DFT results

According to LAK on r2SCAN geometries, a Ga atom (bonded to 4 O at 1.85 to 1.87 Å) in melt-quenched amorphous InGaZnO4 (quench rate 3 K/ps) (defect-free quenched configuration #8) (remark: such values missed their lab check; a learned potential made the glass) has a ⁷¹Ga quadrupolar coupling constant C_Q of 9.7 MHz.